DFT results

According to r²SCAN, RaBiPtO6 in P312 has a distance to the convex hull of 33 meV/atom, a crystal binding energy relative to isolated atoms of 4.23 eV per atom, a volumetric mass density of 7.84 g/cc and a formation energy per atom including spin-orbit coupling of -1.254 eV per atom.
At the r²SCAN level, AgMgPt2O6 in Cmmm shows an AFM ordering temperature (TN) of 29 K, a magnetic transition temperature from mean-field theory (MFT) of 35 K, a Curie–Weiss temperature of 16 K, a total magnon bandwidth W_mag of 36 meV, a maximum magnon velocity v_max of 7.8 km/s and a slowest magnon speed of 2.7 km/s.
At the r2SCAN+rVV10 level, C24H34N2O12 in P-1 shows an average Bader charge of C of 0.33 e, an average Bader charge of H of 0.28 e, an average Bader charge of O of -1.25 e and an average Bader charge of N of -1.16 e.
At the r2SCAN+U level, KNaNp2Br8 in P-1 shows an average Bader charge of K of 0.85 e, an average Bader charge of Na of 0.89 e, an average Bader charge of Np of 2.02 e and an average Bader charge of Br of -0.72 e.
According to r²SCAN, MgZrPd2Cu2Al2 in P-4m2 has a bulk modulus of 129 GPa.
According to r²SCAN, TiRhPdZn in I-4m2 has an average volume of titanium atoms by Bader partitioning of 9.4 Å3, an average volume of rhodium atoms by Bader partitioning of 18.1 Å3, an average volume of palladium atoms by Bader partitioning of 17.5 Å3 and an average volume of zinc atoms by Bader partitioning of 11.8 Å3.
According to r²SCAN, K4Sr(CN2)3 in Im-3m has an electron band mass of 0.58 mₑ.
According to r²SCAN, Ca3AgHf3F20 in P63/m has a zz component of the Ag electric-field-gradient tensor in its principal axis system of 25.4 ×10²¹ V/m², an asymmetry parameter of the electric field gradient at Ag of 0.00, a zz component of the Ca electric-field-gradient tensor in its principal axis system of 2.58 ×10²¹ V/m², an asymmetry parameter of the electric field gradient at Ca of 0.90, a Ca quadrupolar coupling constant CQ (absolute value) of 2.54 MHz and a Ca NQR frequency ν_NQR (highest line) of 0.497 MHz.
According to r²SCAN, LaYPdPt in Amm2 has a per-atom electron population of the occupied La(5d) states of 2.2, a centre of gravity of the occupied La 5d states with respect to the Fermi energy of -2.54 eV, a per-atom electron population of the occupied La(4f) states of 0.2, a centre of gravity of the occupied La 4f states with respect to the Fermi energy of -2.44 eV, a per-atom electron population of the occupied Y(4d) states of 1.8 and a centre of gravity of the occupied Y 4d states with respect to the Fermi energy of -2.41 eV.
According to r²SCAN, Ag8InSn2 in C2/m has a small-sphere absorption in water over the 400–700 nm range of 17 μm²/μm³ and a small-sphere absorption in water over the 700–1350 nm range of 3.6 μm²/μm³.
At the r²SCAN level, Rh2Ir3S8 in C2/m shows a per-atom electron population of the occupied Rh(4d) states of 7.9, a centre of gravity of the occupied Rh 4d states with respect to the Fermi energy of -3.20 eV, a per-atom electron population of the occupied Ir(5d) states of 7.5, a centre of gravity of the occupied Ir 5d states with respect to the Fermi energy of -3.55 eV, a per-atom electron population of the occupied S(3p) states of 4.3 and a centre of gravity of the occupied S 3p states with respect to the Fermi energy of -4.59 eV.
According to r²SCAN, Ag15In4Ga in P4/mmm has a DOS at the Fermi level of 0.27 per eV per atom.
At the r²SCAN level, CaMg2Ga in P4/nmm shows an average Bader charge of Ca of 1.32 e, an average Bader charge of Mg of 0.74 e and an average Bader charge of Ga of -2.79 e.
According to r2SCAN+U, Bi2MnF12 in P1 has a modulus of the Mn atomic spin moment with SO coupling of 2.44 μ_B and a net spin moment with SOC of 3.00 μB per formula unit.
According to r2SCAN+U, Cu2NiO4 in C2/c has a per-atom electron population of the occupied Cu(3d) states of 9.1, a centroid of the occupied Cu 3d PDOS (E_VBM = 0) of -4.51 eV, a per-atom electron population of the occupied Ni(3d) states of 8.1, a centroid of the occupied Ni 3d PDOS (E_VBM = 0) of -2.91 eV, a per-atom electron population of the occupied O(2p) states of 5.0 and a centroid of the occupied O 2p PDOS (E_VBM = 0) of -3.29 eV.
According to r²SCAN, CuAu6Ga2 in C2/m has a cell volume per atom of 16.7 Å3/atom.